Simulation summary

[r2SCAN shifted to the HSE06 gap] bismuth ruthenium oxide (Bi7Ru3O18) [Cm]: RI at 589 nm (vibration direction 18° from a) = 3.37, refractive index n for 589 nm light polarised at 13° to the c axis = 3.65, n_b(589 nm) = 4.02
[r2SCAN meta-GGA] palladium selenide (Pd16Se7) [I-43m]: Pd 4d orbital occupancy per atom = 9.2, centroid of the occupied Pd 4d PDOS (E_F = 0) = -2.49 eV, Se 4p orbital occupancy per atom = 4.3, centroid of the occupied Se 4p PDOS (E_F = 0) = -4.52 eV
[r2SCAN shifted to the HSE06 gap] rubidium lead vanadium oxide (RbPbVO4) [P21/m]: refractive index n for 589 nm light polarised at 31° to the c axis = 1.90, n_b(589 nm) = 1.94, RI at 589 nm (vibration direction 12° from a) = 1.99
[r2SCAN meta-GGA] CaZn2Si2O7·H2O [Aea2]: second-order elastic constant C11 = 149 GPa, second-order elastic constant C12 = 63.3 GPa, second-order elastic constant C13 = 75.8 GPa, second-order elastic constant C22 = 158 GPa, second-order elastic constant C23 = 81.3 GPa, second-order elastic constant C33 = 170 GPa
[r2SCAN+rVV10] C16H15N3O4 [P-1]: splitting of the top two valence bands = 0.00 eV
[r2SCAN+rVV10] silver copper tantalum telluride (Ag2CuTaTe4) [P-42m]: second-order elastic constant C11 = 49.3 GPa, second-order elastic constant C12 = 13.5 GPa, second-order elastic constant C13 = 16.0 GPa, second-order elastic constant C33 = 53.0 GPa, second-order elastic constant C44 = 14.2 GPa, second-order elastic constant C66 = 9.0 GPa
[r2SCAN+U+rVV10] rubidium bismuth chromium iodide (RbBiCrI6) [C2]: effective electron mass in the b direction = 5.8 mₑ, electron mass 17° off the [101] direction = 7.3 mₑ, electron mass 16° off the [10−1] direction = 23 mₑ
[r2SCAN + spin-orbit coupling] chalcopyrite ZnSnP2 [I-42d]: valence-band spin-orbit splitting Δ_SO = 0.077 eV, VB spin splitting = 0.00 meV, spin-splitting energy ΔE (CB) = 0.00 meV
[r2SCAN+rVV10] C18H17N3OS [P-1]: C 2p orbital occupancy per atom = 2.8, barycentre of the filled part of the C 2p band referenced to the valence band edge E_v = -4.65 eV, H 1s orbital occupancy per atom = 0.7, barycentre of the filled part of the H 1s band referenced to the valence band edge E_v = -5.15 eV, O 2p orbital occupancy per atom = 4.6, barycentre of the filled part of the O 2p band referenced to the valence band edge E_v = -3.38 eV
[r2SCAN shifted to the HSE06 gap] In2Si2O7 [C2/m]: refractive index n in the crystallographic c direction at λ = 589 nm = 1.72, n_b(589 nm) = 1.76, refractive index along a* (λ = 589 nm) = 1.79
[HSE06 hybrid DFT] silver plutonium selenide (AgPuSe2) [P-421m]: computed minimum direct band gap = 1.63 eV
[r2SCAN + spin-orbit coupling] RbSb2(C2O4)F5 [P212121]: VB spin splitting = 0.00 meV, spin-splitting energy ΔE (CB) = 0.00 meV
[r2SCAN meta-GGA] cobalt palladium selenide (CoPdSe3) [P-1]: E_f = -0.25 eV atom⁻¹
[r2SCAN meta-GGA] barium strontium hafnium oxide (BaSrHf2O6) [I-42m]: Ba 5p orbital occupancy per atom = 5.9, barycentre of the filled part of the Ba 5p band referenced to the valence band edge E_v = -10.24 eV, Hf 5d orbital occupancy per atom = 1.8, barycentre of the filled part of the Hf 5d band referenced to the valence band edge E_v = -2.72 eV, O 2p orbital occupancy per atom = 5.1, barycentre of the filled part of the O 2p band referenced to the valence band edge E_v = -1.68 eV
[r2SCAN+U] KFeCr2O7(O2) [P21/m]: volume = 15.1 Å³/atom
[r2SCAN+rVV10] potassium thulium scandium selenide (K3Tm2ScSe6) [C2/m] (remark: 4f levels left out): E_hull = 3 meV per atom, D_calc = 4.99 g cm⁻³